| Compound | Case | Method | Remark | Result |
|---|---|---|---|---|
| α-cristobalite SiO₂(101) surface with 4.9 single silanol groups per nm² | Ta atom (in C10H29N4Ta; bonded to 4 N, and to O of the surface) of reacted Ta(NtBu)(NMe2)3 (turned into C10H29N4Ta (with H2 from the slab, on O)), surface coverage 0.61 nm⁻² | HSE06 ΔSCF on r²SCAN+rVV10 geometries | not checked against measurements; other products may be lower; less sure for a transition metal in a compound | core-level Ta 4f7/2 binding-energy shift (relative to Ta bonded to 4 N in gaseous Ta(NtBu)(NMe2)3) 1.53 eV |
| clean Ru(0001) | Ta atom (in Cl4Ta; bonded to 4 Cl, and to 2 Ru of the surface) of the adsorbed product of the step TaCl5 → TaCl4* + Cl*, surface coverage 0.99 nm⁻² | RPBE ΔSCF on r²SCAN+rVV10 geometries | not checked against measurements; the product may have lower forms; less sure for a transition metal in a compound | core-level Ta 4f7/2 binding-energy shift (relative to Ta bonded to 5 Cl in gaseous TaCl5, after adding the adsorbate-free surface's work function) -4.50 eV |
| bare cubic TaN(100), distorted | surface Ta atom (bonded to 5 N, and to C of the adsorbate; 0.5 Å below the adsorbate-free surface's top heavy atom) beside reacted CF4 (split into CF2 (on Ta) and 2 × F (on Ta)), coverage 0.65 per nm² | RPBE ΔSCF on r²SCAN+rVV10 geometries | its lab check passed, but had no case like this; the thin slab distorts; the surface is metastable, as it has a lower form; the slab is probably too thin, so it may be 0.4 eV off; other products may be lower | core-level Ta 4f7/2 binding-energy shift (relative to the substrate's own line) -0.59 eV |